Task: estimate the LAK on r²SCAN geometries result for an O atom (bonded to 3 In and 1 Ga; to 2 In and 1 Ga without the defect; 2.71 Å from the defect) at an O vacancy with one H 2.6 Å away (charge -1; as H on metal; the missing O was bonded to 3 In and 1 Ga; the metals nearest to the vacant site are In at 1.7 Å, Ga at 2.2 Å, In at 2.2 Å, Ga at 2.5 Å and Ga at 3.5 Å) in amorphous In-Ga-O with In:Ga = 2:1 (remark: such values missed their lab check; a learned potential made the glass; metals trap two of the electrons, and in HSE06 such forms are almost never as stable as charge +1; the sign means little, as η is near 1).
Answer: quadrupole coupling C_Q of ¹⁷O -1.90 MHz